DFT results

* aluminum antimonide, interstitial H atom (Hᵢ), q = -1: PBEsol interatomic distance r between H and its 2nd–5th closest Sb atoms 3.15 Å, bond-stretching force constant between hydrogen and each of its 2nd to 5th closest antimony atoms 0.6 eV/Å², interatomic distance r(H–Sb) to the 6th closest Sb atom 3.43 Å, bond-stretching force constant k between H and its 6th closest Sb atom 0.1 eV/Å²